## Nb4 S2 Se2 Ta1 [#12], (001) facet, 20.8 Å thick film
DFT (r2SCAN) results
surface energy σ: 0.76 J m⁻²

## RhPt8Al2 [C2/m]
DFT (PBEsol) results
Debye characteristic temperature from elastic data: 294.1 K

## Cd3Hg2Se5 [Cm], Mg substituting for Cd (site 2 of 2), 1 in 9
r2SCAN+SOC results
remark: doubtful: it includes the strain energy of another functional's geometry
substitution energy E_sub: -1.37 eV

## GaAl4N5 [Cm], neutral Ga vacancy, 50-atom cell
mTASK results
total spin moment ms of the cell: 3.001 μB
highest spin moment of any atom: 0.534 μB

## Ba1 Cu2 O4 [#88], Cl replacing O (Cl(O)), 1-in-16 replacement
LAK results
remark: doubtful: it includes the strain energy of another functional's geometry
substitution energy E_sub: 0.89 eV

## ZnInAsTe [R3m], (11-20) surface, 6.4 Å film
hybrid DFT (HSE06) results
calculated E_gap: 1.41 eV

## Ca2 Rh1 [#225], Pb replacing Rh (Pb(Rh)), 1-in-16 replacement
r2SCAN+SOC results
substitution energy E_sub: -1.59 eV

## cotunnite HfO2, Cu replacing Hf (Cu(Hf)), doped with 12.5% copper
DFT (PBEsol) results
total spin moment ms of the cell: 1 μB
highest spin moment of any atom: 0.338 μB

## Ca2Cu2CoO2S2 [I4/mmm]
DFT (r2SCAN) results
average DOS within approximately ±0.4 eV of the Fermi level: 0.228 states/eV per atom
near-EF spin polarization: -59.78 %

## MoSeTe [P63mc], sheet, 1 layer
DFT-LDA results
directional harmonic mean hole mass ⟨1/mh*⟩⁻¹: 0.845 mₑ

## Te2As2Se, Sc substituting for Te in a sheet, 1 in 24
DFT (PBEsol) results
remark: doubtful
work function Φ: 4.73 eV

## Co1 Fe3 Ta2 [#194], (10-10) facet, 12.2 Å thick film
DFT (PBEsol) results
surface energy σ: 3.30 J m⁻²